Computed values

HSE06 + spin-orbit coupling gives the junction between ZnxCd1−xSe (x = 0.125) and CdxMg1−xSe (x = 0.375), strained to Zn0.25Cd0.75Se (001) a conduction band lineup (Cd0.375Mg0.625Se measured from Zn0.125Cd0.875Se) of 0.670 eV, a valence band lineup (Zn0.125Cd0.875Se measured from Cd0.375Mg0.625Se) of 0.476 eV, a theoretical band gap of Zn0.125Cd0.875Se of 1.44 eV and a theoretical band gap of Cd0.375Mg0.625Se of 2.58 eV.